Simulation summary

With ωB97X-D3(BJ), we obtain for gaseous SiHF2Br⁻ (doublet, anion of: bromodifluorosilane) a Br–Si–H angle of 92 degrees, a ∠F–Si–F of 97 degrees, a smallest ∠(F–Si–H) of 98 degrees and a max. bond angle F-Si-H of 106 degrees.